{"formula": "rhombohedral InAlPAs (112̄0) surface", "sg": "#160", "case": "film 8.1 angstroms in thickness", "xc": "r²SCAN+rVV10", "electron affinity [eV]": 4.02}
{"formula": "hexagonal VReS₄", "sg": "#187", "case": "point defect Sb(S) (next to 3 Re), 25% Sb substitution", "xc": "PBE+D3(BJ)", "unit-cell parameter a [Å]": 3.160, "unit-cell edge length c [Å]": 12.28, "average distance from the dopant site to its 3 nearest neighbors [Å]": 2.791, "volume change per atom [%]": 9.456}